## Ti2PbBaO6 (#123)
PBEsol results
energy of formation: -2.81 eV per atom

## Ti2LaNaO6 (#123), applied [110]–[001] shear of +2.25%
PBEsol results
energy relative to the unstrained cell: 1.548 meV/atom
shear stress: 1.908 GPa